Task: estimate the PET-MAD-S 1.6 (machine-learned potential) result for SrPt2Al (No. 166).
Answer: VRH shear modulus G 36.57 GPa, Young's modulus (Voigt–Reuss–Hill average) 94.54 GPa, second-order elastic constant C11 162.5 GPa, second-order elastic constant C12 64.27 GPa, second-order elastic constant C13 33.66 GPa and second-order elastic constant C33 115.1 GPa

Task: estimate the PBEsol result for TiPdSi (No. 216).
Answer: VRH shear modulus G 62.61 GPa, Young's modulus (Voigt–Reuss–Hill average) 166.2 GPa, second-order elastic constant C11 212.0 GPa, second-order elastic constant C12 134.0 GPa and second-order elastic constant C44 86.01 GPa

Q: What does MACE-MPA-0 (machine-learned potential) give for LiAl2TaO6 (No. 58)?
A: The VRH shear modulus G is 97.42 GPa, the Young's modulus (Voigt–Reuss–Hill average) is 244.6 GPa, the ν_VRH is 0.255, the polycrystalline longitudinal elastic wave velocity v_l is 7.331 km/s, the shear sound speed (polycrystalline) is 4.202 km/s and the Debye temperature from elastic wave velocities is 641.5 K.

Q: What does PET-OMat-S (machine-learned potential) give for HgV2O6 (mercury(II) metavanadate) (No. 12)?
A: The VRH shear modulus G is 19.98 GPa, the Young's modulus (Voigt–Reuss–Hill average) is 51.74 GPa, the ν_VRH is 0.294, the polycrystalline longitudinal elastic wave velocity v_l is 3.820 km/s, the shear sound speed (polycrystalline) is 2.062 km/s and the Debye temperature from elastic wave velocities is 274.0 K.

Q: What does MACE-MPA-0 (machine-learned potential) give for Y2Pt3Zn (No. 166)?
A: The VRH shear modulus G is 46.60 GPa, the Young's modulus (Voigt–Reuss–Hill average) is 125.0 GPa, the second-order elastic constant C11 is 222.4 GPa, the second-order elastic constant C12 is 88.37 GPa, the second-order elastic constant C13 is 89.08 GPa and the second-order elastic constant C33 is 204.9 GPa.

Q: What does PET-OMat-S (machine-learned potential) give for MoRu2Co (No. 123)?
A: The VRH shear modulus G is 139.2 GPa, the Young's modulus (Voigt–Reuss–Hill average) is 354.9 GPa, the second-order elastic constant C11 is 385.1 GPa, the second-order elastic constant C12 is 186.6 GPa, the second-order elastic constant C13 is 210.1 GPa and the second-order elastic constant C33 is 374.9 GPa.

Q: What does MACE-MPA-0 (machine-learned potential) give for MnAu2Ga (No. 225)?
A: The VRH shear modulus G is 15.88 GPa, the Young's modulus (Voigt–Reuss–Hill average) is 45.59 GPa, the second-order elastic constant C11 is 122.0 GPa, the second-order elastic constant C12 is 115.6 GPa, the second-order elastic constant C44 is 38.99 GPa and the ν_VRH is 0.435.

Task: estimate the MACE-MPA-0+D3(BJ) (machine-learned potential) result for Hg5S4Te (R3m).
Answer: VRH shear modulus G 10.56 GPa, Young's modulus (Voigt–Reuss–Hill average) 29.54 GPa, second-order elastic constant C11 63.59 GPa, second-order elastic constant C12 42.88 GPa, second-order elastic constant C13 36.83 GPa and second-order elastic constant C33 79.02 GPa

Q: What does r2SCAN give for Li2Cd2PSb (No. 160)?
A: The VRH shear modulus G is 29.97 GPa, the Young's modulus (Voigt–Reuss–Hill average) is 74.59 GPa, the second-order elastic constant C11 is 87.48 GPa, the second-order elastic constant C12 is 30.62 GPa and the second-order elastic constant C13 is 25.79 GPa.

Task: estimate the SevenNet-l3i5 (machine-learned potential) result for Mg5S4Se (No. 160).
Answer: VRH shear modulus G 18.53 GPa, Young's modulus (Voigt–Reuss–Hill average) 49.88 GPa, second-order elastic constant C11 83.87 GPa, second-order elastic constant C12 41.75 GPa, second-order elastic constant C13 36.08 GPa and second-order elastic constant C33 90.87 GPa

Q: What does EAM (force field) give for CoPt7 (Fm-3m)?
A: The VRH shear modulus G is 76.29 GPa, the Young's modulus (Voigt–Reuss–Hill average) is 210.4 GPa, the second-order elastic constant C11 is 361.1 GPa, the second-order elastic constant C12 is 254.4 GPa, the second-order elastic constant C44 is 96.94 GPa and the ν_VRH is 0.379.

Task: estimate the MACE-MPA-0 (machine-learned potential) result for Al6N2PAs3 (P3m1).
Answer: VRH shear modulus G 29.36 GPa, Young's modulus (Voigt–Reuss–Hill average) 79.59 GPa, second-order elastic constant C11 114.8 GPa, second-order elastic constant C12 73.55 GPa, second-order elastic constant C13 64.60 GPa and second-order elastic constant C33 211.2 GPa